Simulation summary

We ran r2SCAN on Ir incorporated on the Mg sublattice in rutile MgF2 and found that its closest iridium–fluorine distance, charge state -1 is 2.15 Å, its Ir displacement from the ideal lattice site, charge state -1 is 0.01 Å, its closest iridium–fluorine distance, charge state -2 is 2.01 Å, its Ir displacement from the ideal lattice site, charge state -2 is 0.97 Å, its closest iridium–fluorine distance, charge state -3 is 2.07 Å and its Ir displacement from the ideal lattice site, charge state -3 is 1.03 Å.